Calculated properties

HSE06 gives orthorhombic Hf₄Fe₄Ir₂Rh₂AlIn₃ (#42) (remark: doubtful) a calculated minimum direct energy gap of 0.640 eV.